Simulation summary

Q: What does r²SCAN+D3(BJ) give for BeBrCl (Ima2, #46) (-2% strain applied along the [001] axis)?
A: The calculated band gap is 6.39 eV.

Q: What does GW (G0W0@PBEsol) give for 3C-CGe ((110)-plane biaxial strain: -2.25%)?
A: The calculated band gap is 2.02 eV.

Task: estimate the GFN1-xTB (tight binding) result for AgCl$_2$Cu (P3m1, #156) (fixed AgCuBr$_2$ cell).
Answer: calculated band gap 1.56 eV

Q: What does optB88-vdW give for AsNi$_2$SbZn$_2$ (P4mm, #99)?
A: The calculated band gap is 0.00 eV.

Task: estimate the r2SCAN result for 2H-CSi.
Answer: calculated band gap 2.65 eV
In experiments on CSi (P63mc), the band gap is 3.2 eV (2H).

Task: estimate the vdW-DF result for AuNaTe (P6$_3$/mmc, #194) (uniaxially strained by +1% along [0001], zero transverse strain).
Answer: calculated band gap 0.00 eV

Q: What does LAK give for N$_3$Nb$_2$Ta (C2/m, #12)?
A: The calculated band gap is 0.00 eV.

Q: What does HSE06 give for GeSi (Pm, #6)?
A: The calculated band gap is 0.93 eV.
Experiment gives Si0.5Ge0.5 (alloy, amorphous) an optical gap of 1.45 eV (film, hydrogenated a-Si,Ge:H, about 50 at.% Ge, glow discharge, Tauc plot).

Q: What does RPBE give for TiFe3Co2 (Cmmm) (remark: doubtful)?
A: The calculated band gap is 0.00 eV.

Q: What does PBEsol give for VSi (Fm-3m)?
A: The calculated band gap is 0.00 eV.

Q: What does PBEsol give for rock-salt ZrN (Fm-3m) (at 7.5 GPa)?
A: The calculated band gap is 0.00 eV.
Experiment gives ZrN (NaCl type, Fm-3m) at ambient pressure a band gap of 0 eV (a metal, no gap).

Q: What does HSE06@PBE give for HfSe$_8$Zr$_3$ (P$\bar{4}$3m, #215)?
A: The calculated band gap is 1.50 eV.

Q: What does r²SCAN+D4 give for Bi$_2$O$_2$S (I4/mmm, #139) (fixed Bi$_2$O$_2$Se cell)?
A: The calculated band gap is 1.10 eV.

Task: estimate the LDA result for Mo$_4$S$_7$Se (P3m1, #156) (under 2 GPa).
Answer: calculated band gap 0.40 eV

Task: estimate the LDA result for SeSr (Fm$\bar{3}$m, #225) (sheared by +1.2% between the [001] and [110] axes).
Answer: calculated band gap 1.85 eV
Experimentally, unstrained SeSr (NaCl structure, Fm-3m) has a band gap of 3.81 eV (2 K, indirect, X-Gamma).

Q: What does PBE+D3 give for cubic CsF$_3$Pb?
A: The calculated band gap is 2.65 eV.